formula; system; functional; remark; result
the reaction RuO* → Ru* + O* on Ru/Si-terminated CsCl-type RuSi(110); -; optB88-vdW//rev-vdW-DF2; this method puts whole depositions too far uphill; reaction energy (each species adsorbed separately) -0.29 eV
W(110) surface reaction C2(ad) → 2 C(ad); -; optB88-vdW//rev-vdW-DF2; not checked against measurements; reaction energy (each species adsorbed separately) 0.24 eV
anion dissociation (LaOBr⁻ → LaBr⁻ + O, gas phase); -; ωB97M-V//ωB97X-D3(BJ); not checked against measurements; dissociation energy at 0 K 7.67 eV
non-crystalline InGaZnO4; "O atom (of a hydroxyl; neighbours In at 2.18 Å (which has 5 O), In at 2.23 Å (6 O), In at 2.52 Å (6 O); H at 0.970 Å; 0.97 Å from the defect) at interstitial H (charge +1; as a hydroxyl; nearest metals In at 2.6 Å, In at 2.6 Å, In at 2.8 Å, Ga at 3.3 Å and In at 3.3 Å)"; HSE06 on r2SCAN geometries; "such values missed their lab check; a learned potential made the glass"; "quadrupole coupling C_Q of ¹⁷O -6.51 MHz; field-gradient asymmetry η 0.75"